calcium uranium silicide CaUSi₄ (space group I4̄m2), superlattice, 1/1 stacking
functional: r2SCAN
remark: doubtful: it relaxed to a cell whose proportions differ from the given one's by over 8%
volume: 19.6 Å³/atom

barium strontium cadmium antimonide BaSrCd₂Sb₄ (space group P4mm), superlattice, 3/3 stacking
functional: PET-OMAD-S (machine-learned potential)
ΔHf: -0.60 eV per atom

Ta-Rh compound Ta₃Rh (space group Pm3̄n)
functional: MACE-MPA-0 (machine-learned potential)
ΔHf: -0.32 eV per atom

In₂CaSrBaSb₄ (space group Cm), superlattice, 1/1 stacking
functional: TPSS
remark: doubtful: it includes the strain energy of another functional's geometry
ΔHf: -0.73 eV per atom